- cobalt copper telluride (CoCuTe3) [#12], -2% biaxial strain parallel to (001): rev-vdW-DF2 net spin moment 0.09 Bohr magnetons per atom
- Fe-Co-Ni compound Fe3Co2Ni [#123]: r²SCAN net spin moment 2.19 Bohr magnetons per atom
- aluminum sulfide (Al2S3) [#9], -1.5% biaxial strain parallel to (001): PBE0@PBE theoretical minimum direct band gap 4.717 eV [experiment: unstrained Al2S3 (P61): band gap 4.1 eV]
- nickel copper nitride (Ni2Cu2N) [#123]: PBEsol theoretical density 8.293 g cm⁻³, mean distance to the closest neighbouring atom 2.006 Å, length of lattice vector a 3.770 Å, length of lattice vector c 3.641 Å, mean distance d_avg of the 2 nearest atoms from the Cu site 1.885 Å
- corundum-type Cr2O3: LDA average electron effective mass 6.22 mₑ
- Zr5C2N3 [#12]: SevenNet-0 (machine-learned potential) lowest ω_opt(Γ) (< 0 if imaginary) 124.0 cm^-1
- KCuH2O2 [#6]: HSE06 theoretical minimum direct band gap 2.471 eV
- lanthanum cobalt copper silicide (LaCoCuSi2) [#119]: PBE (remark: doubtful: it includes the strain energy of another functional's geometry) heat of formation -0.57 eV/atom
- TiSiO4 [#47], P = 5 GPa: PBEsol theoretical energy gap 1.21 eV
- ordered Ge0.5Si0.5O2 [#18], +2.4% biaxial strain in (100), no Poisson relaxation: HSE06@PBE theoretical energy gap 4.34 eV
- Cu3AsS4 [Pmn21], +1.6% biaxial strain in the (001) plane: PBEsol+D3(BJ) strain energy 4.395 meV/atom, average in-plane normal stress (+ tensile, − compressive) 2.532 GPa
- hafnium molybdenum silicide (HfMoSi) [#216]: PBE V/N 19.4 Å³/atom